We ran r2SCAN+rVV10 on Sb$_{3}$SI$_{4}$Cl$_{3}$ [P3m1] and found that its shortest Sb–S distance is 2.64 Å, its shortest Sb–Cl distance is 2.69 Å and its shortest Sb–I distance is 3.03 Å.

We ran r²SCAN on ThCr2Si2-type BaCo$_{2}$As$_{2}$ [I4/mmm] and found that its shortest Co–As distance is 2.32 Å and its shortest Ba–As distance is 3.40 Å.

We ran r2SCAN+rVV10 on BaLaGa [P4/nmm] and found that its shortest La–Ga distance is 3.18 Å and its shortest Ba–La distance is 3.48 Å.

When InGaN$_{2}$ [Pmc2$_{1}$] is calculated with r²SCAN, the shortest Ga–N distance is 1.94 Å and the shortest In–N distance is 2.13 Å.

When ZrSnF$_{6}$ [P2/c] is calculated with r2SCAN+rVV10, the shortest Zr–F distance is 2.04 Å and the shortest Sn–F distance is 2.18 Å.

We ran r²SCAN on AgPtF6 [P-1] and found that its shortest Pt–F distance is 1.91 Å and its shortest Ag–F distance is 2.12 Å.

When FeSiO$_{3}$ [C2/c] is calculated with r2SCAN+U, the shortest Si–O distance is 1.61 Å and the shortest Fe–O distance is 1.98 Å.

We ran r²SCAN on Cu$_{2}$ZnSnS$_{4}$ [I-42m] and found that its shortest Cu–S distance is 2.30 Å, its shortest Zn–S distance is 2.35 Å and its shortest Sn–S distance is 2.44 Å.

When β-MoO$_{3}$ [P2$_{1}$/c] is calculated with r²SCAN, the shortest Mo–O distance is 1.73 Å.

We ran r2SCAN+rVV10 on Ag2RhCl6 [R-3] and found that its shortest Rh–Cl distance is 2.34 Å and its shortest Ag–Cl distance is 2.67 Å.

We ran r2SCAN+rVV10 on galena (PbS) [Fm-3m] and found that its shortest Pb–S distance is 2.97 Å.

When TiCoB$_{3}$ [Cmcm] is calculated with r²SCAN, the B–B nearest-neighbor distance is 1.74 Å, the shortest Co–B distance is 2.00 Å and the shortest Ti–B distance is 2.34 Å.